r2SCAN gives a neutral missing Zn atom in Rb2CdZn2S4 (space group C2/m, #12) (cell size N_atoms = 36) (remark: doubtful: the moment doesn't fit the electron count, so bands are partly filled on this k-mesh) a net magnetic moment of the simulation cell (spin only) of 0.502 μ_B and a maximum site-projected spin moment of 0.201 μ_B.
LDA+U gives substitutional Sb on the Cu site in Cu2O (space group Pn-3m, #224) (site fraction 1/16) (remark: doubtful: the moment doesn't fit the electron count, so bands are partly filled on this k-mesh) a net magnetic moment of the simulation cell (spin only) of 1.855 μ_B and a maximum site-projected spin moment of 0.308 μ_B.
rev-vdW-DF2 gives substitutional Ag on the Sn site in ilmenite-type CaSnO3 (site fraction 1/6) a net magnetic moment of the simulation cell (spin only) of 1 μ_B and a maximum site-projected spin moment of 0.264 μ_B.
LDA gives Fe substituting for Se (site 2 of 2) in gamma-GaSe (space group R3m) (1 in 14) a net magnetic moment of the simulation cell (spin only) of 2 μ_B and a maximum site-projected spin moment of 2.667 μ_B.
LDA predicts that V substituting for Sb (site 2 of 2) in GeSb2Te4 (space group R3m) (1 in 8) (remark: doubtful) has a net magnetic moment of the simulation cell (spin only) of 2.067 μ_B.
PBEsol predicts that neutral antisite In on the As sublattice (site 7 of 7) in ordered In0.875Al0.125P0.125As0.875 (space group Pmm2, #25) (cell size N_atoms = 32) (remark: doubtful) has a net magnetic moment of the simulation cell (spin only) of 0.430 μ_B and a maximum site-projected spin moment of 0.061 μ_B.
MS0 gives a neutral Al vacancy (site 2 of 2) in LiAgAl2Se4 (space group I-4) (32-atom cell) a net magnetic moment of the simulation cell (spin only) of 2.999 μ_B and a maximum site-projected spin moment of 0.334 μ_B.
SCAN gives substitutional Ir on the Ru site in half-Heusler VRuSb (site fraction 1/8) (remark: doubtful: the moment doesn't fit the electron count, so bands are partly filled on this k-mesh) a net magnetic moment of the simulation cell (spin only) of 0.778 μ_B and a maximum site-projected spin moment of 0.153 μ_B.
r2SCAN-L predicts that a neutral missing Ni atom in NiHgF6 (space group R-3, #148) (cell size N_atoms = 32) has a net magnetic moment of the simulation cell (spin only) of 2 μ_B and a maximum site-projected spin moment of 0.167 μ_B.
HSE06 gives a neutral missing Sc atom (site 4 of 4) in Sc4InAl2N7 (space group Cm, #8) (cell size N_atoms = 42) (remark: doubtful) a net magnetic moment of the simulation cell (spin only) of 1 μ_B.
optPBE-vdW predicts that substitutional Re on the Nb site in wolframite-type ScNbO4 (space group P2/c, #13) (site fraction 1/4) has a net magnetic moment of the simulation cell (spin only) of 2 μ_B and a maximum site-projected spin moment of 1.472 μ_B.
PBEsol predicts that substitutional Zr on the vanadium site in NbVO5 (space group Pnma, #62) (site fraction 1/4) (remark: doubtful) has a net magnetic moment of the simulation cell (spin only) of 0.478 μ_B and a maximum site-projected spin moment of 0.059 μ_B.
PBEsol predicts that a neutral missing Cu atom in CsCuC2 (space group P4_2/mmc, #131) (cell size N_atoms = 32) (remark: doubtful: the moment doesn't fit the electron count, so bands are partly filled on this k-mesh) has a net magnetic moment of the simulation cell (spin only) of 0.888 μ_B and a maximum site-projected spin moment of 0.126 μ_B.
r2SCAN gives substitutional Pb on the In site in YTl2InBr6 (space group R3, #146) (site fraction 1/4) a net magnetic moment of the simulation cell (spin only) of 1 μ_B and a maximum site-projected spin moment of 0.355 μ_B.
r2SCAN predicts that a neutral missing I atom (next to 2 Ga, 3 K and 1 Na) in K2NaGaI4 (space group P2/m, #10) (cell size N_atoms = 32) has a net magnetic moment of the simulation cell (spin only) of 1 μ_B and a maximum site-projected spin moment of 0.227 μ_B.
r2SCAN+rVV10 predicts that substitutional Mn on the W site in 2H-WTe2 (site fraction 1/8) has a net magnetic moment of the simulation cell (spin only) of 1 μ_B and a maximum site-projected spin moment of 3.451 μ_B.
HSE06 gives a neutral missing K atom in K2IrBr6 (space group C2/m, #12) (cell size N_atoms = 36) (remark: doubtful) a net magnetic moment of the simulation cell (spin only) of 5 μ_B.
PBEsol gives substitutional Pb on the Fe site in LiLa2FeO6 (space group R-3, #148) (site fraction 1/4) (remark: not the ground state) a net magnetic moment of the simulation cell (spin only) of 10 μ_B and a maximum site-projected spin moment of 2.219 μ_B.
r2SCAN predicts that substitutional Re on the Zn site in cubic ZnS (site fraction 1/16) has a net magnetic moment of the simulation cell (spin only) of 1 μ_B and a maximum site-projected spin moment of 0.599 μ_B.
PBEsol predicts that substitutional Se on the Br site (site 1 of 2) in Na2CaGeBr6 (space group R3, #146) (site fraction 1/18) has a net magnetic moment of the simulation cell (spin only) of 1 μ_B and a maximum site-projected spin moment of 0.209 μ_B.
PBEsol predicts that substitutional Pt on the Pd site (next to 5 Mn and 9 Pd) in Mn2Pd3 (space group I4/mmm, #139) (x_Pt = 16.7%) (remark: not the ground state) has a net magnetic moment of the simulation cell (spin only) of 17.71 μ_B and a maximum site-projected spin moment of 3.891 μ_B.
r2SCAN+rVV10 gives substitutional Ru on the Fe site (site 1 of 3) in FeGa (space group R-3m, #166) (site fraction 1/13) (remark: doubtful) a net magnetic moment of the simulation cell (spin only) of 30.55 μ_B.
HISS gives a neutral Ge vacancy (next to 3 Co, 2 Ge and 6 Pd) in PdCoGe (space group P-62m) (27-atom cell) (remark: not the ground state; doubtful) a net magnetic moment of the simulation cell (spin only) of 16.61 μ_B.
r2SCAN gives substitutional Cr on the Mn site in a sheet of VMn3Te8 (site fraction 1/9) (remark: doubtful) a net magnetic moment of the simulation cell (spin only) of 30.78 μ_B.